Computed values

[r2SCAN meta-GGA] yttrium silver selenide (YAgSe2) in P-42_1m, temperature: 300 K: cubic forces at classical thermal displacements percent of harmonic = 23, four phonon percent of heat carrying phonons scattering = 15, tunnelling percent of conductivity = 13